Compound, Space group, Case, Theory, Remark, Result
monoclinic Ge2SeS3, "C2, No. 5", -, PW91, -, effective mass of electrons 0.70 mₑ
(100) tetragonal Hg4MgTe5 surface, "I-4m2, No. 119", 4.6 Å film, PBE, -, electron affinity χ 3.4 eV
(010) orthorhombic VTiHfN3 surface, "Imm2, No. 44", 8.7 Å film, PBE, doubtful, maximum spin magnetic moment on a single atom 0.725 Bohr magnetons
tetragonal BiAgKCsI4Br2, "I-4m2, No. 119", -, PBEsol+D3, doubtful: it includes the strain energy of another functional's geometry, enthalpy of mixing ΔH_mix from the F-43m end members CsKAgBiBr6 and CsKAgBiI6 7.890 meV per atom